DFT results

crystal & space group & method & result \\
\hline
Pd$_3$As & I-4 & DFT (PBE) & net magnetic moment 0.00 μB/atom \\
W$_3$Te$_2$SeS$_3$ & Cm & r2SCAN+D4 & volume 21.0 Å³/atom \\
Hg$_3$ReO$_6$ & P-1 & r2SCAN+rVV10 & bulk modulus 34 GPa \\
Ba$_3$GaSn$_5$H & P3m1 & HSE06 hybrid DFT & theoretical band gap 0.00 eV \\
Ce$_3$BeSi$_5$ & P-62m & DFT (PBE) & density 5.44 g/cm³; energy above competing phases -34 meV/atom; cohesive energy 5.06 eV/atom; states at Fermi level 1.44 per eV per atom \\
NaLiTa$_2$O$_6$ & Immm & r2SCAN meta-GGA & volume 11.2 Å³/atom \\
fresnoite-type Cs$_2$V$_3$O$_8$ & - & r2SCAN+U & formation energy -2.47 eV/atom \\
lead bromide fluoride (PbBrF) & P4/nmm & r2SCAN meta-GGA & density 7.52 g/cm³; energy above competing phases -34 meV/atom; cohesive energy 3.54 eV/atom \\
AgAuCl$_2$ & P4$_1$22 & r2SCAN+rVV10 & formation energy -0.46 eV/atom \\
Rb$_2$NiPdF$_6$ & P4/mmm & r2SCAN linear response & magnon bandwidth by linear response 335 meV; Curie-Weiss temperature by linear response -626 K; magnon speed by linear response 68.7 km/s \\
Ga2TiI6 & P21/c & HSE06 hybrid DFT & theoretical band gap 1.08 eV \\
Ca2PbCl6 & P-6 & evGW0 from PBE & least direct gap by evGW0 5.85 eV \\